Calculated properties

At the transition-state theory on r2SCAN+rVV10 (no better than guessing on published processes) level, the initial uptake of tricarbonyl(2,3-dimethylbutadiene)ruthenium with no inhibitor on bare Ru(0001) surface versus the bare amorphous HfO₂ surface (P_prec = 10 Pa) (remark: this method missed its lab check on sticking probabilities; first steps on ideal surfaces, not a film's selectivity; one patch of a glass that a learned potential made; the limits are for a further step that takes 1 s or no time; this approach missed its lab check on selectivity; uptake on Ru(0001) may be too high) shows a lower limit of the decadic logarithm of the Ru(0001)/clean HfO₂ uptake rate ratio at 150 °C of 0.0, a lower limit of the decadic logarithm of the Ru(0001)/clean HfO₂ uptake rate ratio at 250 °C of 0.2, a lower limit of the decadic logarithm of the Ru(0001)/clean HfO₂ uptake rate ratio at 350 °C of 1.0, an upper bound on log10 of the ratio of the uptake rate on Ru(0001) to that on bare HfO₂ at 150 °C of 1.8, an upper bound on log10 of the ratio of the uptake rate on Ru(0001) to that on bare HfO₂ at 250 °C of 5.5 and an upper bound on log10 of the ratio of the uptake rate on Ru(0001) to that on bare HfO₂ at 350 °C of 7.0.